Calculated properties

Formula; Theory; Ideal work of separation [J/m²]; Shortest interfacial contact distance [angstrom]; Φ(NdHg) − Φ(Cu) [eV]
Fm-3m Cu (111) covered by Pm-3m NdHg (110), coincidence cell 3; r2SCAN+rVV10; 2.51; 2.67; -1.53